Computed values

When the reaction Ru(acac)3 → C15H20O6Ru* + H* (by C-H scission; Ru(acac)3 = tris(acetylacetonato)ruthenium) at a full inhibitor layer of butanethiol (bound by BuSH → C4H9S* + ½ H2; 5.7 per nm²) on bare Ru(0001) (1.57 nm² cell) is calculated with r2SCAN+rVV10 (remark: not checked against measurements; a surface atom is drawn up, over an unknown barrier; from a constrained structure, not a true saddle), the TS energy relative to separated reactants is 3.60 eV, the activation energy E_a referenced to the adsorbed state is 4.37 eV and the inhibitor-induced shift in transition-state energy (inhibited minus uninhibited surface, each at its best site) is 7.23 eV.
When the reaction Ru(tmm)(CO)3 → Ru(tmm)(CO)2* + CO* (Ru(tmm)(CO)3 = tricarbonyl(trimethylenemethane)ruthenium) at a full inhibitor layer of 1,3-diisopropylimidazol-2-ylidene (bound by IiPr → C9H15N2* + ½ H2; 1.7 per nm²) on clean (100) surface of TiN (1.78 nm² cell) is calculated with r2SCAN+rVV10 (remark: not checked against measurements; from a constrained structure, not a true saddle), the TS energy relative to separated reactants is 0.13 eV and the inhibitor-induced shift in transition-state energy (inhibited minus uninhibited surface, each at its best site) is 0.90 eV.